HSE06 gives Rb2Pt(CN)4 (space group Imma) a computed band gap of 3.20 eV.